Simulation summary

compound	system	theory	remark	magnitude of the doping-induced change in the vacuum-level step [eV]
a free-standing (101) film of 6 cation layers cut from tetragonal (P42/nmc) ZrO2	indexed on a 3.6 × 3.6 × 5.2 Å cell, with 2 H2O taken up on each face, doped with 1 Sr for Zr and 1 O vacancy per 45 Å² cell, dopants in the middle layers	LDA on r²SCAN+rVV10 geometries	not checked against measurements; includes a rearrangement of a face; sensitive to the arrangement of H	0.15